| Crystal | Space group | Theory | Remark | E_mix (ref. SnGeSTe and SnGeSSe, both R3m) [meV per atom] |
|---|---|---|---|---|
| Sn3Ge3S3TeSe2 | Cm | LAK | doubtful: it includes the strain energy of another functional's geometry | -2.357 |
| Sn3Ge3S3Te2Se | Cm, No. 8 | LAK | doubtful: it includes the strain energy of another functional's geometry | -0.544 |